{"compound": "SnHgS2", "space_group": "R3m", "system": "on the lattice of PbHgS2", "method": "rev-vdW-DF2", "average nearest-neighbor distance [Å]": 2.629, "average distance from the Sn site to its 3 nearest neighbors [Å]": 2.753}